Computed values

## Cl6PtTl2 (space group Fm-3m)
r2SCAN and r2SCAN+rVV10 results
high-frequency dielectric constant: 4.28
ionic part of the relative permittivity: 8.46
index of refraction: 2.07
optical anisotropy Δn: 0.000
below-gap reflectance: 0.121
electronic polarizability α_e: 28.4 Å³ per formula unit

## AgBiS2 (space group R-3m)
DFT-HSE06 results
high-frequency dielectric constant: 13.1
index of refraction: 3.62
optical anisotropy Δn: 0.471
below-gap reflectance: 0.322
electronic polarizability α_e: 17.0 Å³ per formula unit